Computed values

At the GGA-PBE level, Hf₂OF₆ (space group I4/mmm, no. 139) shows a formation energy per atom of -3.6 eV/atom.
According to GGA-PBE, Ta₂Ru₅AlB₂ (space group P4/mbm, no. 127) has a formation energy per atom of -0.6 eV/atom.
According to r2SCAN+rVV10, Re2OBr4Cl2 (space group C2/m) has a formation energy per atom of -0.7 eV/atom.
According to r2SCAN meta-GGA, CsSrTeCl (space group P4/nmm, no. 129) has a formation energy per atom of -2.1 eV/atom.
According to optB86b-vdW, BaBi₂Sb (space group P4/mmm, no. 123) has a formation energy per atom of -0.5 eV/atom.
As measured, K2SO4 (Pnma) has a formation enthalpy of -342.66 kcal/mol (II, 298 K). At the r2SCAN+rVV10 level, beta-K₂SO₄ shows a formation energy per atom of -2.1 eV/atom.
At the r2SCAN+U level, Ba₅Mn₂Te₂F₁₀ (space group R3̄m, no. 166) shows a formation energy per atom of -3.4 eV/atom.
At the r2SCAN meta-GGA level, Fe4(OH)3Br5 (space group P1) shows a formation energy per atom of -0.9 eV/atom.
At the r2SCAN meta-GGA level, Cs₂GdInO₄ (space group P2₁, no. 4) shows a formation energy per atom of -2.2 eV/atom.
At the GGA-PBE level, Cs₂CrTe₂ (space group Ibam, no. 72) shows a formation energy per atom of -0.7 eV/atom.
Experiment gives Rb2NbCl6 (Fm-3m) a formation enthalpy of -1619 kJ/mol. At the r2SCAN meta-GGA level, Rb₂NbCl₆ (space group I4/mmm, no. 139) shows a formation energy per atom of -1.9 eV/atom.
According to r2SCAN meta-GGA, RbFeSe₂ (space group C2/c, no. 15) has a formation energy per atom of -1.0 eV/atom.
At the r2SCAN meta-GGA level, CuP₂O₆ (space group Pbam, no. 55) shows a formation energy per atom of -1.9 eV/atom.
At the r2SCAN meta-GGA level, filled skutterudite SmFe₄P₁₂ shows a formation energy per atom of -0.5 eV/atom.
At the r2SCAN meta-GGA level, Ir₂InBi₂ (space group P6₃/mmc, no. 194) shows a formation energy per atom of 0.0 eV/atom.
At the r2SCAN+U level, Ag₂MnV₂O₈ (space group Cm, no. 8) shows a formation energy per atom of -1.7 eV/atom.
At the r2SCAN+U level, Na2VO3 (space group Fddd) shows a formation energy per atom of -2.2 eV/atom.
At the r2SCAN+rVV10 level, BiInSe₂ (space group R3̄m, no. 166) shows a formation energy per atom of -0.4 eV/atom.
According to GGA-PBE, Sc₄Hf₃O₁₂ (space group P1̄, no. 2) has a formation energy per atom of -3.5 eV/atom.
According to r2SCAN meta-GGA, CeOsGa (space group C2/m, no. 12) has a formation energy per atom of -0.5 eV/atom.
At the GGA-PBE level, Pr₂Zn₆Ge₃ (space group P6̄2m, no. 189) shows a formation energy per atom of -0.4 eV/atom.
In experiments on Sc2O3 (Ia-3), the formation enthalpy is -455.4 kcal/mol (298 K). At the GGA-PBE level, Gd2S3-type Sc₂O₃ shows a formation energy per atom of -3.4 eV/atom.
At the r2SCAN+U level, LiCoPO₄ (space group Pc, no. 7) shows a formation energy per atom of -2.3 eV/atom.
When PtS2 (P-3m1) is measured, the formation enthalpy is -26.64 kcal/mol (298 K). According to r2SCAN+rVV10, 1T-PtS₂ has a formation energy per atom of -0.4 eV/atom.